First-principles data

rev-vdW-DF2 predicts that CH$_3$Cl on (131)-oriented C54 TiSi$_2$ with a mixed Si/Ti terminating layer (crystal axes chosen so that a < b < c) has a ΔZPE of adsorption of 0.03 eV, a Bader net charge Q$_{ads}$ of -0.03 e, a ΔΦ$_{ads}$ at an area of 1.11 nm² per adsorbate of -0.58 eV and a highest harmonic vibrational frequency of the adsorbate of 3090 cm-1.

transition-state theory on rev-vdW-DF2//r2SCAN+rVV10 gives the reaction Ru(dmbd)(CO)3 → Ru(CO)3* + dmbd* (Ru(dmbd)(CO)3 = tricarbonyl(2,3-dimethylbutadiene)ruthenium) at a full inhibitor layer of ethanol (bound by EtOH → C2H5O* + ½ H2; 6.7 per nm²), less one molecule per cell, on bare (100) face of TiN (at a gas pressure of 10 Pa, in a 1.78 nm² simulation cell) (remark: not checked against measurements; a structure isn't fully relaxed; from a constrained structure, not a true saddle; its electronic state is in doubt; with estimated vibrations) a log10 of the rate constant from the adsorbed state in s⁻¹ at 250 °C of -12.1.

r2SCAN with half a core hole predicts that an O atom (neighbours Ga at 1.87 Å (which has 4 O), Zn at 1.96 Å (4 O), Zn at 2.04 Å (4 O), In at 2.17 Å (5 O)) in amorphous In-Ga-Zn-O (In:Ga:Zn = 3:1:2) (defect-free quenched configuration #1, spectral broadening 1 eV, measured ZnO peak used as the energy calibration standard) (remark: not checked against measurements; a learned potential made the glass) has an O K-edge XAS cross section at the maximum of the sole peak of 1.16 Mb.

r2SCAN+rVV10 gives the band of the Ge-Cl stretch of Cl bonded to Ge (one mode per cell) at the reacting site after the step SiH3Cl(g) → SiH3* + Cl* (at the two atoms of one dimer (bare Ge and bare Ge)) on Si(001)-(2×1) surface terminated with hydrogen except at the reaction site (supercell cross-section 2.4 nm²) (remark: not checked against measurements; this method's intensities are noisy on Si and Ge, and weak ones by twofold or more; the product may have lower forms) an infrared band strength per cell for out-of-plane polarisation of 13 km/mol.

r2SCAN+rVV10 gives the reaction [C2H3O2]* + MoO2Br2 → Br* + [C2H3O2]MoO2Br* at a full inhibitor layer of acetic acid (bound by AcOH + OH* → C2H3O2* + H2O; 5.4 per nm²) on a-Al$_2$O$_3$ with a surface OH coverage of 7.2 per nm² (simulation cell cross-section 1.11 nm²) (remark: not checked against measurements; a chelated product may be lower; includes a rearrangement of the surface; one patch of a glass that a learned potential made; other bonds change too; the reference layer relaxed to a lower form; the slab has a lower form) a ΔE$_{rxn}$ (separated reactants → adsorbed products) of 0.19 eV.

rev-vdW-DF2 predicts that the reaction 3 Ir(EtCp)(cod)(g) + 5 SiH4(g) → Ir3Si5(s) + 3 cyclo[C(CHCH3)CHCHCHCH](g) + 6 C2H4(g) + 3 C2H2(g) + 5/2 H2(g) + 6 CH4(g) (cod: 1,5-cyclooctadiene) (remark: this method missed its lab check, putting depositions too far uphill) has a ZPE-uncorrected reaction energy (electronic energies only) of 0.49 eV, a ΔG$_{rxn}$ (200 °C, each gas at 1 bar) of -9.71 eV, a ΔG$_{rxn}$ (300 °C, each gas at 1 bar) of -11.79 eV and a ΔG$_{rxn}$ (400 °C, each gas at 1 bar) of -13.86 eV.

rev-vdW-DF2 on r2SCAN+rVV10 geometries gives one NH3 molecule in Si$_{36}$O$_{75}$H$_6$ model of amorphous SiO$_2$ with a 1:6 OH-to-Si ratio (guest in the most stable position of one cell, its centre 2.26 Å from the nearest atom of the empty glass, nearest guest–host pair N–H at 1.55 Å) (remark: not checked against measurements; the glass is a bond-switching model) a binding energy of the dissolved species in the host (free gas as zero, negative if bound) of -0.91 eV.

r²SCAN predicts that the B-C pair (B$_{Si}$–C$_{Si}$) in β-trisilicon tetranitride (charge 0, C1 symmetry, local vibrational mode: the highest of 5, mainly a stretch of N-C) has a harmonic isotope shift ν(¹³C) − ν(¹²C) for substitution of the defect C atom of -31.3 cm-1 and a change in harmonic vibrational frequency upon ¹⁵N labeling of one ¹⁴N located 1.34 Å from the C of the defect of -13.6 cm-1.

DLPNO-CCSD(T)/CBS//B3LYP-D4 plus ωB97M-V/SMD solvation predicts that the Si-C bond-breaking step in wet etching of low-k OSG (modeled by the Si(OH)$_2$F-CH$_3$ cluster) by aqueous F⁻ (explicit solvation by 3 further H2O, 1 mol dm⁻³ etchant, by an associative mechanism) (remark: this method missed its lab check) has a G$_{rel}$ of the reactant complex (RC) at 25 °C, with the infinitely separated reactants set to zero of 21.0 kJ mol⁻¹, a ΔG$_{TS1}$ relative to the sum of the isolated reactants (Si–F bond making, T = 25 °C) of 41.5 kJ mol⁻¹, a Gibbs energy of the addition intermediate at 25 °C measured from the isolated reactants of 21.0 kJ mol⁻¹, a second transition-state free energy at 25 °C for silicon–carbon bond cleavage with 2 hydrogen transfers, referenced to infinitely separated reactants of 176.7 kJ mol⁻¹ and a ΔG$_{PC}$ relative to isolated reactants (T = 25 °C) of -85.1 kJ mol⁻¹.

LDA on r2SCAN geometries gives the antiphase boundary on (110) in ZnTe (F-43m) (after sliding sideways from the ideal structure) (remark: not checked against measurements) a fault energy per unit area of 1121 mJ/m².

r²SCAN gives iridium (Ir) (Fm-3m, No. 225) (shear plane (111), shear direction [11-2], isotropic tension held at 2 GPa, remaining stresses relaxed, with the hydrostatically expanded crystal as the stress and strain reference) a strain enthalpy at 1.4% shear strain of 1.8 meV atom⁻¹, a strain enthalpy at 3.5% shear strain of 11.2 meV atom⁻¹, a strain enthalpy at 7% shear strain of 43.2 meV atom⁻¹ and a strain enthalpy at 10.5% shear strain of 91.8 meV atom⁻¹.

ωB97X-D3(BJ) gives gaseous In(allyl)Me2⁺ (doublet, cation of: (allyl)dimethylindium) a shortest In–C bond length (central atom to ligand) of 2.092 Å, a maximum centre-to-ligand In–C distance of 2.881 Å, a carbon–indium–carbon angle of 162 °, a smallest C-In-allyl angle of 98 degrees and a largest C-In-allyl angle of 100 degrees.